First-principles data

| Formula | Space group | System | Method | Remark | Initial-state P 2p binding-energy shift from the perfect crystal (one atom 1.1 Å from the defect's centre) [eV] | Initial-state P 2p binding-energy shift from the perfect crystal (one atom 2.0 Å from the defect's centre) [eV] | Initial-state P 2p binding-energy shift from the perfect crystal (mean over 2 atoms 3.0 Å from the defect's centre) [eV] | Initial-state P 2p binding-energy shift from the perfect crystal (mean over 2 atoms 3.1 Å from the defect's centre) [eV] | Initial-state In 3d binding-energy shift from the perfect crystal (mean over 2 atoms 3.4 Å from the defect's centre) [eV] | Initial-state In 3d binding-energy shift from the perfect crystal (mean over 2 atoms 3.5 Å from the defect's centre) [eV] |
|---|---|---|---|---|---|---|---|---|---|---|
| cubic indium phosphide | F4̄3m | P_In–Be_In, in the q = -1 charge state | r2SCAN | such values missed their lab check, which had only other elements; one k-point can split like atoms by about 0.3 eV | 0.16 | 1.15 | -0.39 | 0.41 | -0.01 | -0.19 |